First-principles data

[optB88-vdW] SrAg₆As₂ in P4/mmm, neutral strontium-on-silver antisite defect (Sr_Ag) (site 3 of 3), 36-atom cell: density of states N(E) averaged over approximately EF ± 0.4 eV = 0.329 states/eV per atom
[DFT-HSE06] HfZrSbAs(112̄0) in P6̄m2, 5.8 Å film: workfunction = 4.1 eV
[PBEsol+DMFT] MnCo₂Ga₄ in P4/mmm, neutral manganese vacancy (V_Mn), 28-atom cell: maximum PM-phase persistent d-shell moment = 2.404 μB, maximum instantaneous local moment of a d shell = 2.873 μB
[DFT-HSE06] BaSn₂F₅I in Pmma, neutral barium vacancy (V_Ba), 36-atom cell: calculated largest energy gap near the Fermi level = 3.409 eV, calculated electronic gap between occupied and empty levels = 0.000 eV
[DFT-HSE06] CdHg₂ZnTe₄ in P4̄2m, neutral zinc-on-mercury antisite defect (Zn_Hg), 32-atom cell, from the pure elements (remark: doubtful: it includes the strain energy of another functional's geometry): ΔEf = -0.6 eV
[PET-OMAD-S (machine-learned potential)] SrZn₂GeSi in I4mm: E_f = -0.4 eV atom⁻¹
[DFT-PBEsol] CrCo₃ in Pm3̄m (remark: doubtful): net magnetization = 0.1 Bohr magnetons per atom
[DFT-PBEsol] Sr₄Cu₂Al₃(110) in C2/m, 15.5 Å film: workfunction = 2.7 eV
[DFT-PBEsol] BaYZn₂Ge₂ in P6₃/mmc, substitutional copper on the zinc site (Cu_Zn), 1 in 12 (remark: doubtful: the cells may be in different spin or electronic states, so their differences needn't come from the stated change): energy of substitution = -0.1 eV
[GAM] Sr2NiPt5Ga8 in Imma, far pair: density of states N(E) averaged over approximately EF ± 0.4 eV = 0.416 states/eV per atom
[vdW-DF3-opt1] HgZn2CdS4 in Pm: volume per atom = 22 Å³ per atom
[DFT-r2SCAN] Cs₄Rb₄TeSe₃ in I4mm: G_Hill = 5.47 GPa, Young's modulus (Voigt–Reuss–Hill average) = 14.47 GPa, enthalpy of mixing ΔH_mix from the P4/nmm end members CsRbTe and CsRbSe = 4.876 meV atom⁻¹, polycrystalline Poisson's ratio ν (Hill average) = 0.322, polycrystalline longitudinal elastic wave velocity vl = 2.442 km s⁻¹, transverse elastic wave velocity in the polycrystal = 1.251 km s⁻¹